Q: What does MN12-SX give for Mg3Y3RhAgAu (space group P-6)?
A: The calculated band gap is 0.00 eV.

Q: What does SCAN give for MnRbTe₂ (space group I4̄m2, #119)?
A: The calculated band gap is 0.00 eV.

Q: What does PBE0 give for Bi₂Te₃ (space group P3̄m1, #164) (+2% biaxial strain in the (0001) plane, other dimensions held)?
A: The calculated band gap is 1.62 eV.
When unstrained Bi2Te3 (phase not stated) is measured, the band gap is 0.15 eV (approximate value).

Q: What does DFT-PBEsol give for PbV₆Ta₄Si (space group P3̄m1, #164)?
A: The calculated band gap is 0.00 eV.

Task: estimate the DFT (LDA) result for Cd₂Pb₃S₅ (space group I4/mmm, #139).
Answer: calculated band gap 0.37 eV

Q: What does WC give for TiZrHf₂O₈ (space group Pm, #6) (+3% uniaxial strain along [001])?
A: The calculated band gap is 3.54 eV.

Q: What does DFT-PBEsol give for InCu₄Mn (space group F4̄3m, #216) (spins parallel)?
A: The calculated band gap is 0.00 eV.

Task: estimate the optB86b-vdW result for PtNbS₃Se (space group P3m1, #156).
Answer: calculated band gap 0.00 eV

Task: estimate the DFT-HSE06 result for CdHgS2 (space group Pna21) (+1.5% biaxial strain in the (001) plane, other dimensions held).
Answer: calculated band gap 1.24 eV

Task: estimate the r²SCAN+D3(BJ) result for Zn2Al2Te5 (space group P-3m1).
Answer: calculated band gap 0.00 eV

Q: What does DFT-HSE06 give for AgGaS2 (space group R-3m) (+2.25% shear strain between [11-20] and [1-100])?
A: The calculated band gap is 1.72 eV.
In experiments on unstrained AgGaS2 (I-42d), the band gap is 2.7 eV.

Task: estimate the GW (G0W0 from r²SCAN) result for Hf₂TeSH₂Br₂ (space group Pm, #6).
Answer: calculated band gap 2.59 eV